Within r2SCAN+rVV10, a free-standing ZrO₂ slab (parent phase: monoclinic P21/c, orientation: (010), cation layers: 6) (with 2 HF taken up on each face per 27 Å² cell) (remark: not checked against measurements) is found to have an effective coordination number (ECoN) of cation layer 1, counted from the surface (average of the two surfaces) of 6.8, an effective coordination number (ECoN) of cation layer 2, counted from the surface (average of the two surfaces) of 6.8 and an effective coordination number (ECoN) of cation layer 3, counted from the surface (average of the two surfaces) of 6.7.

a free-standing HfO₂ slab (parent phase: monoclinic P21/c, orientation: (1̄11), cation layers: 4) (bare) was studied in r2SCAN+rVV10 (remark: not checked against measurements), where its effective coordination number (ECoN) of cation layer 1, counted from the surface (average of the two surfaces) equals 5.8 and its effective coordination number (ECoN) of cation layer 2, counted from the surface (average of the two surfaces) equals 6.8.

Within r2SCAN+rVV10, a freestanding Hf₀.₅Zr₀.₅O₂ membrane with (001) faces and 6 cation layers, derived from the polar oIII polymorph (Pca2_1) (polar axis c, Hf and Zr in alternate planes, with 1 × (OH⁻ added on the positive face and H⁺ added on the negative face) per 26 Å² cell) (remark: not checked against measurements) is found to have an ECoN in cation layer 1 (numbered from the positive face of the polarization) of 5.5, an ECoN in cation layer 2 (numbered from the positive face of the polarization) of 6.8, an ECoN in cation layer 3 (numbered from the positive face of the polarization) of 6.8, an ECoN in cation layer 4 (numbered from the positive face of the polarization) of 6.8, an ECoN in cation layer 5 (numbered from the positive face of the polarization) of 6.7 and an ECoN in cation layer 6 (numbered from the positive face of the polarization) of 5.7.

a free-standing (0001) film of 6 cation layers cut from wurtzite (P63mc) AlN (2×2 cell, with 3 × (F⁻ added on the positive face and H⁺ added on the negative face) per 33 Å² cell) was studied in r2SCAN+rVV10 (remark: not checked against measurements), where its ECoN in cation layer 1 (numbered from the positive face of the polarization) equals 3.8, its ECoN in cation layer 2 (numbered from the positive face of the polarization) equals 4.0, its ECoN in cation layer 3 (numbered from the positive face of the polarization) equals 4.0, its ECoN in cation layer 4 (numbered from the positive face of the polarization) equals 4.0, its ECoN in cation layer 5 (numbered from the positive face of the polarization) equals 4.0 and its ECoN in cation layer 6 (numbered from the positive face of the polarization) equals 3.9.

Within r2SCAN+rVV10, an unsupported slab model of β-Ga₂O₃(010) built from 10 cation layers of the C2/m crystal (indexed on a 12.2 × 3.0 × 5.8 Å cell, with 3 HCl taken up on each face per 69 Å² cell) (remark: not checked against measurements; sensitive to the arrangement of H) is found to have an effective coordination number in cation layer 1, counted from the surface with the higher vacuum level of 4.1, an effective coordination number in cation layer 2, counted from the surface with the higher vacuum level of 4.7, an effective coordination number in cation layer 3, counted from the surface with the higher vacuum level of 4.9, an effective coordination number in cation layer 4, counted from the surface with the higher vacuum level of 4.9, an effective coordination number in cation layer 5, counted from the surface with the higher vacuum level of 4.9 and an effective coordination number in cation layer 6, counted from the surface with the higher vacuum level of 4.9.

a free-standing (01-11) film of 3 cation layers cut from hexagonal (P-3m1) La2O3 (indexed on a 3.9 × 3.9 × 6.1 Å cell, bare) was studied in r2SCAN+rVV10 (remark: not checked against measurements), where its effective coordination number (ECoN) of cation layer 1, counted from the surface (average of the two surfaces) equals 4.9 and its effective coordination number (ECoN) of cation layer 2, counted from the surface (average of the two surfaces) equals 6.2.

an isolated slab of 2 cation layers cleaved from bulk brookite TiO₂ parallel to (010) (indexed on a 9.2 × 5.4 × 5.1 Å cell, bare) was studied in r2SCAN+rVV10 (remark: not checked against measurements; the film left that phase as it relaxed, and what it became depends on the search), where its effective coordination number (ECoN) of cation layer 1, counted from the surface (average of the two surfaces) equals 4.6.

Within r2SCAN+rVV10, a free-standing (0001) film of 10 cation layers cut from layered hexagonal (P63/mmc) GaN (indexed on a 3.3 × 3.3 × 4.7 Å cell, bare) (remark: not checked against measurements) is found to have an effective coordination number (ECoN) of cation layer 1, counted from the surface (average of the two surfaces) of 3.4, an effective coordination number (ECoN) of cation layer 2, counted from the surface (average of the two surfaces) of 3.5, an effective coordination number (ECoN) of cation layer 3, counted from the surface (average of the two surfaces) of 3.5, an effective coordination number (ECoN) of cation layer 4, counted from the surface (average of the two surfaces) of 3.5 and an effective coordination number (ECoN) of cation layer 5, counted from the surface (average of the two surfaces) of 3.5.

an isolated ZnO(112̄0) slab of 10 cation planes built from the P6_3mc wurtzite phase (with 1 × (O replaced by NH) on each face per 29 Å² cell) was studied in r2SCAN+rVV10 (remark: not checked against measurements), where its effective coordination number (ECoN) of cation layer 1, counted from the surface (average of the two surfaces) equals 2.9, its effective coordination number (ECoN) of cation layer 2, counted from the surface (average of the two surfaces) equals 4.0, its effective coordination number (ECoN) of cation layer 3, counted from the surface (average of the two surfaces) equals 4.0, its effective coordination number (ECoN) of cation layer 4, counted from the surface (average of the two surfaces) equals 4.0 and its effective coordination number (ECoN) of cation layer 5, counted from the surface (average of the two surfaces) equals 4.0.